Calculated properties

Compound	Space group	Theory	Electronic permittivity	Ionic permittivity	Refractive index	Birefringence	Reflectance below the gap	Electronic polarisability [Å³ per formula unit]	expt.
MgZn3Se4	I-42m	r2SCAN	5.77	2.95	2.40	0.000	0.170	27.7	-
alpha-quartz-type ferric phosphate	-	r²SCAN+U and HSE06	2.99	3.32	1.73	0.044	0.071	7.91	FePO4 (phase not stated): refractive index 1.75 (at 589 nm, middle principal value)